{"compound": "Zn4P6N12Se", "space_group": "I-43m", "system": "electrons", "method": "r2SCAN + SOC", "Seebeck coefficient at 300 K (doping 1e+18 per cm³) [μV/K]": -462, "Seebeck coefficient at 300 K (doping 1e+19 per cm³) [μV/K]": -268, "Seebeck coefficient at 300 K (doping 1e+20 per cm³) [μV/K]": -102, "Seebeck coefficient at 300 K (doping 1e+21 per cm³) [μV/K]": -49}
{"compound": "tetragonal ordered In₀.₅Ga₀.₅Sb", "space_group": "I4̄2d", "system": "hole-type charge carriers", "method": "r2SCAN + SOC", "remark": "The undoped crystal's own electrons and holes change the coefficient by 10 μV/K or more up to 10¹⁸ per cm³ at 300 K, up to 10¹⁹ at 600 K and up to 10¹⁹ at 900 K, and the second set's often at heavier doping and lower temperature too. Those values, of which some even have their sign reversed, hang on the gap, and on giving electrons and holes the same relaxation time. r2SCAN usually makes a gap too narrow. HSE06 gives these bands a gap of 0.39 eV", "Seebeck coefficient at 300 K (doping 1e+18 per cm³) [μV/K]": 228, "Seebeck coefficient at 300 K (doping 1e+19 per cm³) [μV/K]": 198, "Seebeck coefficient at 300 K (doping 1e+20 per cm³) [μV/K]": 68}
{"compound": "MgTa2O6", "space_group": "Pbcn", "system": "electrons", "method": "HSE06 + SOC", "Seebeck coefficient at 300 K (doping 1e+18 per cm³) [μV/K]": -689, "Seebeck coefficient at 300 K (doping 1e+19 per cm³) [μV/K]": -491, "Seebeck coefficient at 300 K (doping 1e+20 per cm³) [μV/K]": -297, "Seebeck coefficient at 300 K (doping 1e+21 per cm³) [μV/K]": -124}
{"compound": "TbN", "space_group": "Fm-3m", "system": "holes", "method": "HSE06", "Seebeck coefficient at 300 K (doping 1e+18 per cm³) [μV/K]": 506, "Seebeck coefficient at 300 K (doping 1e+19 per cm³) [μV/K]": 310, "Seebeck coefficient at 300 K (doping 1e+20 per cm³) [μV/K]": 134, "Seebeck coefficient at 300 K (doping 1e+21 per cm³) [μV/K]": 40}
{"compound": "monoclinic lead sulfide (Pb₆S₅)", "space_group": "C2/m", "system": "electrons in the conduction band", "method": "HSE06 + SOC", "Seebeck coefficient at 300 K (doping 1e+18 per cm³) [μV/K]": -13, "Seebeck coefficient at 300 K (doping 1e+19 per cm³) [μV/K]": -15, "Seebeck coefficient at 300 K (doping 1e+20 per cm³) [μV/K]": -33, "Seebeck coefficient at 300 K (doping 1e+21 per cm³) [μV/K]": -41}
{"compound": "LaScMoO6", "space_group": "P312", "system": "electrons", "method": "HSE06 + SOC", "Seebeck coefficient at 300 K (doping 1e+18 per cm³) [μV/K]": -639, "Seebeck coefficient at 300 K (doping 1e+19 per cm³) [μV/K]": -442, "Seebeck coefficient at 300 K (doping 1e+20 per cm³) [μV/K]": -252, "Seebeck coefficient at 300 K (doping 1e+21 per cm³) [μV/K]": -108}
{"compound": "hexagonal cesium terbium sulfide (CsTbS₂)", "space_group": "P6₃/mmc", "system": "hole-type charge carriers", "method": "r2SCAN + SOC", "Seebeck coefficient at 300 K (doping 1e+18 per cm³) [μV/K]": 578, "Seebeck coefficient at 300 K (doping 1e+19 per cm³) [μV/K]": 381, "Seebeck coefficient at 300 K (doping 1e+20 per cm³) [μV/K]": 192, "Seebeck coefficient at 300 K (doping 1e+21 per cm³) [μV/K]": 66}
{"compound": "monoclinic Ba₃F₂N₂Sr", "space_group": "Cm", "system": "hole-type charge carriers", "method": "HSE06 + SOC", "remark": "The holes are so heavy that they may hop rather than move in bands, which the calculation assumes", "Seebeck coefficient at 300 K (doping 1e+18 per cm³) [μV/K]": 803, "Seebeck coefficient at 300 K (doping 1e+19 per cm³) [μV/K]": 604, "Seebeck coefficient at 300 K (doping 1e+20 per cm³) [μV/K]": 406, "Seebeck coefficient at 300 K (doping 1e+21 per cm³) [μV/K]": 211}
{"compound": "cubic rubidium dodecahydro-closo-dodecaborate", "space_group": "Fm3̄", "system": "electrons in the conduction band", "method": "HSE06 + SOC", "Seebeck coefficient at 300 K (doping 1e+18 per cm³) [μV/K]": -421, "Seebeck coefficient at 300 K (doping 1e+19 per cm³) [μV/K]": -229, "Seebeck coefficient at 300 K (doping 1e+20 per cm³) [μV/K]": -79}
{"compound": "triclinic B₂O₅Pb₂", "space_group": "P1", "system": "hole-type charge carriers", "method": "r2SCAN + SOC", "remark": "The holes are so heavy that they may hop rather than move in bands, which the calculation assumes", "Seebeck coefficient at 300 K (doping 1e+18 per cm³) [μV/K]": 680, "Seebeck coefficient at 300 K (doping 1e+19 per cm³) [μV/K]": 482, "Seebeck coefficient at 300 K (doping 1e+20 per cm³) [μV/K]": 286, "Seebeck coefficient at 300 K (doping 1e+21 per cm³) [μV/K]": 99}
{"compound": "huntite-type dysprosium aluminum borate", "system": "electrons in the conduction band", "method": "r2SCAN + SOC", "Seebeck coefficient at 300 K (doping 1e+18 per cm³) [μV/K]": -704, "Seebeck coefficient at 300 K (doping 1e+19 per cm³) [μV/K]": -506, "Seebeck coefficient at 300 K (doping 1e+20 per cm³) [μV/K]": -310, "Seebeck coefficient at 300 K (doping 1e+21 per cm³) [μV/K]": -123}
{"compound": "half-Heusler BiLuNi", "system": "electrons in the conduction band", "method": "r2SCAN + SOC", "remark": "The undoped crystal's own electrons and holes change the coefficient by 10 μV/K or more up to 10¹⁹ per cm³ at 300 K, up to 10²⁰ at 600 K and up to 10²⁰ at 900 K, and the second set's often at heavier doping and lower temperature too. Those values hang on the gap, and on giving electrons and holes the same relaxation time. HSE06 gives these bands a gap of 0.09 eV", "Seebeck coefficient at 300 K (doping 1e+18 per cm³) [μV/K]": -60, "Seebeck coefficient at 300 K (doping 1e+19 per cm³) [μV/K]": -342, "Seebeck coefficient at 300 K (doping 1e+20 per cm³) [μV/K]": -214, "Seebeck coefficient at 300 K (doping 1e+21 per cm³) [μV/K]": -57}